Computed values

Calculations on ZnAu2Ga in P63/mmc (on the lattice of MgAu2Ga) with r²SCAN yield an average nearest-neighbor distance of 2.710 Å and a Zn-site bond length averaged over the 8 nearest neighbours of 2.901 Å.

Calculations on Kr in Fm-3m with HSE06+D3 (remark: doubtful: two programs disagree under rVV10) yield an average nearest-neighbor distance of 4.274 Å, a unit-cell edge length a of 6.044 Å and a Kr-site bond length averaged over the 12 nearest neighbours of 4.274 Å. In the lab, it shows a = 5.69 Å (fcc).

With r²SCAN, we obtain for Au₂SnSb in P4/mmm (under uniaxial strain of +1.6% in the [110] direction, other dimensions fixed) an average nearest-neighbor distance of 2.848 Å, a shortest bond length from Sn to its first coordination sphere of 2.848 Å and a maximum first-shell bond length around tin of 2.894 Å.

With r²SCAN+D3(BJ), we obtain for CN6O in Pnma (+1.5% biaxial strain in the (001) plane) an average nearest-neighbor distance of 1.180 Å, a shortest bond length from C to its first coordination sphere of 1.217 Å, a maximum first-shell bond length around carbon of 1.217 Å and an out-of-plane strain normal to (001) of -0.773 %.

Calculations on Mg₂AgAlTe₄ in I-42m (-1.5% biaxial strain parallel to (100), zero out-of-plane strain) with HSE yield an average nearest-neighbor distance of 2.669 Å, a shortest bond length from Te to its first coordination sphere of 2.607 Å and a maximum first-shell bond length around tellurium of 2.800 Å.

Calculations on SrCuMn₂F₈ in Cmmm (in the SrCuFe₂F₈ lattice) with r²SCAN (remark: doubtful) yield an average nearest-neighbor distance of 2.071 Å and a Mn-site bond length averaged over the 6 nearest neighbours of 2.083 Å.

Calculations on YNi₄SnAl₂ in R-3m (in the YNi₄GaAl₂ lattice) with r²SCAN yield an average nearest-neighbor distance of 2.463 Å and a Sn-site bond length averaged over the 8 nearest neighbours of 2.548 Å.

With r²SCAN, we obtain for La₂Al in Pnma (in the La₂Pt lattice) an average nearest-neighbor distance of 3.123 Å and an Al-site bond length averaged over the 7 nearest neighbours of 3.219 Å.